DFT results

Within BEEF-vdW, a two-dimensional structure of VPtSe4 (C2/m, no. 12) (thickness of 2 layers) is found to have a maximum local spin moment of 1.177 μ_B. Within PBEsol+SOC, La2FeAlO6 (I4/m, no. 87) (remark: not the ground state) is found to have a maximum local spin moment of 3.948 μ_B and a maximum absolute site-resolved orbital moment m_orb of 0.020 μ_B. Mn4ZrTiSe8 (P-1, no. 2) was studied in HSE06, where its maximum local spin moment equals 4.455 μ_B. Within HSE12, the (001) surface of V2TiO5 (Cmcm) (14.6 Å film) is found to have a maximum local spin moment of 1.644 μ_B. Substitutional Dy on the Y site in YPt2Ni3 (P6/mmm, no. 191) (1 of 6 replaced) was studied in HSE06, where its maximum local spin moment equals 4.747 μ_B. Within PBEsol+U, Rb4K2Fe2O5 (Cm, no. 8) is found to have a maximum local spin moment of 3.556 μ_B. Within TASK, H4CuBO4Cl (P4/n) is found to have a maximum local spin moment of 0.733 μ_B. Within PBEsol, CsFeF4 (P4/nmm) (remark: not the ground state) is found to have a maximum local spin moment of 4.175 μ_B.